We ran r²SCAN+rVV10 on NaPdF6 (R-3) and found that its theoretical density is 3.89 g cm⁻³, its decomposition energy (negative if stable) is -11 meV atom⁻¹, its cohesive energy (E_coh) is 3.10 eV/atom and its density of states at the Fermi level is 0.67 per eV per atom.
When Ti3Ni4Al (Im-3m) is calculated with DFT-PBE, the V/N is 13.3 Å³/atom.
We ran PBEsol against the same mixture on LiAl(SO4)2 (P-4) (compare: mixture) and found that its PBEsol energy relative to the mixture of competing phases is 51 meV atom⁻¹.
When C15b MgCu4Sn is calculated with DFT-PBE, the total magnetic moment per atom is 0.00 μB/atom.
We ran DFT-HSE06 on CdPoO3 (Pna21) and found that its theoretical band-gap energy is 3.93 eV.
We ran DFT-r2SCAN on Th6Ni5Bi5Sb3 (P1) and found that its theoretical density is 11.21 g cm⁻³, its decomposition energy (negative if stable) is 12 meV atom⁻¹ and its cohesive energy (E_coh) is 4.93 eV/atom.
When Cs3Co2W2Cl13 (Cm) is calculated with r²SCAN+U+rVV10, the total magnetic moment per atom is 0.00 μB/atom.
We ran DFT-PBE on Ta3WMo2N2 (P4mm) and found that its enthalpy of formation is -0.59 eV/atom.
When BaMnCrF7 (Imma) is calculated with DFT-PBE, the V/N is 17.0 Å³/atom.
When pyrochlore La2Hf2O7 (Fd-3m) is calculated with DFT-r2SCAN, the enthalpy of formation is -3.85 eV/atom.
When LiPb2O2Cl (Cm) is calculated with r²SCAN+rVV10, the V/N is 20.8 Å³/atom.
When RbNa2HoBr6 (C2) is calculated with DFT-HSE06 (remark: 4f levels left out), the theoretical direct band gap is 5.84 eV.